At the AM05 level, LaPdGeC [P4/nmm, #129] (remark: doubtful: it includes the strain energy of another functional's geometry) shows an energy of formation of -0.35 eV per atom.
According to PET-OMAD-S (machine-learned potential), HfZrZnIn [P4mm, #99] (on the lattice of HfTiZnIn) has a lowest optical phonon at the zone centre (negative if imaginary) of 106.9 cm⁻¹.
According to DFT (PBEsol), KLiZnTe2 [I-4m2, #119] has a computed band gap of 1.53 eV.
At the rMS-RPBEl level, ZrTiNSe [R3m, #160] shows an energy of formation of -1.30 eV per atom.
According to DFT (PBEsol), Ta4V2C3 [P3m1, #156] (on the lattice of Ta4Nb2C3) has a resistivity at 300 K of 37.1 μΩ cm.
At the PBEsol+SOC level, Co3Ni [P-6m2, #187] shows a net moment of 1.37 μB per atom.
According to PET-OMAD-S (machine-learned potential), CaSe3 [Pc, #7] has a volume of 24.7 Å³ per atom.
At the HSE06 hybrid DFT level, Sc3GeSe2 [Immm, #71] shows a bulk modulus of 85 GPa.